Formula & Symmetry & Functional & Calculated band gap [eV] \\
\hline
FeCoO$_{2}$ & P$\bar{3}$m1, no. 164 & r2SCAN & 0.00 \\